DFT results

compound & space group & system & theory & computed smallest direct gap [eV] \\
\hline
scandium gallium oxide ScGaO3 & No. 167 & - & HSE06 & 5.582 \\
magnesium indium vanadium oxide Mg2InVO6 & No. 146 & - & r2SCAN & 2.083 \\
C8H7ClO2Ru & No. 2 & +3% (001) biaxial strain, out-of-plane dimension fixed & r2SCAN+D3(BJ) & 2.979 \\
C4Cl6 & No. 12 & - & DD-RSH-CAM & 8.618 \\
Lu2Si2S7 & No. 12 & - & HSE06 & 3.092 \\
Ga4Al2PSb5 & No. 156 & under uniaxial strain of +1.5% in the [1-100] direction & HSE06 & 0.340 \\
scheelite lutetium niobate & No. 88 & biaxial ε∥ = +2.4%, (001) plane & SCAN & 4.335 \\
C6Br4O6Ru2 & C2/m & at 4 GPa & rVV10 & 2.052 \\
LaFCl2 & No. 194 & biaxial ε∥ = -0.8%, (0001) plane & HSE12s & 6.145 \\
silver dicyanamide & No. 63 & under uniaxial strain of +2% in the [001] direction & TPSSh & 4.082 \\
InGeTe3 & No. 162 & biaxial ε∥ = -0.5%, (0001) plane & rev-vdW-DF2 & 0.459 \\
C2H10N2OSe3W & No. 14 & - & rVV10 & 1.901 \\